{"formula": "Ni3Cu6Sn2Bi", "sg": "P3m1", "xc": "DFT (PBEsol)", "volume [Å³ per atom]": 14}
{"formula": "CdN3", "sg": "P2_1/c", "xc": "HSE06+D3", "volume [Å³ per atom]": 15}
{"formula": "MnMoP2", "sg": "P6_3/mmc", "xc": "r2SCAN meta-GGA", "density of states within about 0.2 eV of the Fermi level [states/eV per atom]": 0.450, "spin polarisation near the Fermi level [%]": -34.75, "largest spin moment on one atom [μB]": 2.574}
{"formula": "Co6BGe2", "sg": "P-62m", "xc": "r2SCAN meta-GGA", "remark": "doubtful", "energy of formation [eV per atom]": -0.1}
{"formula": "TlScF6", "sg": "R-3", "xc": "r2SCAN meta-GGA", "energy of formation [eV per atom]": -3.1}
{"formula": "Re2SiGe", "sg": "P21", "xc": "HISS", "volume [Å³ per atom]": 14}
{"formula": "ordered Ta2.5Nb1.5N3", "sg": "C2/m", "xc": "HSE06 hybrid DFT", "energy of formation [eV per atom]": -1.1}
{"formula": "NbV2Sb", "sg": "Ama2", "xc": "r2SCAN meta-GGA", "volume [Å³ per atom]": 16}
{"formula": "Li2BaCrO4", "sg": "I-42m", "case": "in the unit cell of Li2SrCrO4", "xc": "HSE06 hybrid DFT", "bulk modulus [GPa]": 127}
{"formula": "Mg3MoN3", "sg": "Cmcm", "xc": "rSCAN", "computed band gap [eV]": 0.0}
{"formula": "Al2O", "sg": "I41/amd", "case": "on the lattice of Sc2O", "xc": "r2SCAN meta-GGA", "density of states within about 0.2 eV of the Fermi level [states/eV per atom]": 0.291}
{"formula": "BeCaO2", "sg": "I-42d", "xc": "mBJ", "hole mass (harmonic mean over directions) [m_e]": 1.918}